First-principles data

Within r2SCAN+rVV10, a slab model of the monoclinic HfO2 (111) surface (P21/c, free-standing, 5 cation layers) (under -3% biaxial strain, clean surfaces) (remark: not checked against measurements) is found to have a layer-averaged cation Bader charge (cation layer 1 from the surface, mean of top and bottom) of 2.62 e, a layer-averaged cation Bader charge (cation layer 2 from the surface, mean of top and bottom) of 2.65 e and a layer-averaged cation Bader charge (cation layer 3 from the surface, mean of top and bottom) of 2.65 e.